Simulation summary

Formula  Symmetry  System  Functional  Remark  Change in relaxed work of separation per S atom (bulk-to-surface segregation energy, negative if embrittling) [eV]  Relative change in relaxed work of separation with respect to the pure crystal [%]
aluminium  Fm3̄m  (111) cleavage with S replacing Al atoms at the fracture plane, S areal density 3.63 nm⁻², i.e. 1 per 4 in-plane primitive cells, uncharged cell, interlayer spacing 2.30 Å at the cut  RPBE on rescaled r2SCAN geometries  the same calculation in r2SCAN missed its lab check  -1.43  -52.8
molybdenum  Im3̄m  (110) cleavage with S replacing Mo atoms at the fracture plane, S areal density 3.56 nm⁻², i.e. 1 per 4 in-plane primitive cells, uncharged cell, interlayer spacing 2.23 Å at the cut  r2SCAN+rVV10 on r2SCAN geometries  the same calculation in r2SCAN missed its lab check  -2.91  -24.7
elemental ruthenium  P6₃/mmc  (0001) cleavage with S replacing Ru atoms at the fracture plane, S areal density 3.95 nm⁻², i.e. 1 per 4 in-plane primitive cells, uncharged cell, interlayer spacing 2.13 Å at the cut  r2SCAN+rVV10 on r2SCAN geometries  the same calculation in r2SCAN missed its lab check  -2.46  -23.8